Al2SiO5 in the amorphous state, one N2 molecule, at the minimum-energy site of one simulation cell, centre 2.71 Å from the closest atom of the guest-free glass, closest contact N···Al = 2.34 Å / r2SCAN on r2SCAN+rVV10 geometries (remark: not checked against measurements; a learned potential made the glass) / incorporation energy E_inc (free-gas reference, negative means bound) -0.09 eV
HfSiO4 in the amorphous state, one N2 molecule, at the minimum-energy site of one simulation cell, centre 2.74 Å from the closest atom of the guest-free glass, closest contact N···O = 2.69 Å / rev-vdW-DF2 on r2SCAN+rVV10 geometries (remark: not checked against measurements; a learned potential made the glass) / incorporation energy E_inc (free-gas reference, negative means bound) 0.10 eV
rhenium (space group P6_3/mmc), H bound to a monovacancy, H coordinated by 3 Re, vacancy formation energy included, H referenced to gas-phase H2 / RPBE on rescaled r2SCAN geometries (remark: not checked against measurements) / solution energy without ZPE correction 2.97 eV / ZPE-corrected solution energy (ZPE from r2SCAN) 3.04 eV
excess Al atom in non-crystalline Y2O3, defect charge +1, EF at mid-gap, mean over cells (lowest-energy site in each) / r2SCAN+rVV10 on r2SCAN geometries (remark: not checked against measurements; a learned potential made the glass; charge or spin leaves the guest in some cells; the glass settled further in some cells) / incorporation energy with respect to bulk Al -1.10 eV / solution energy (atomic Al reference) -4.84 eV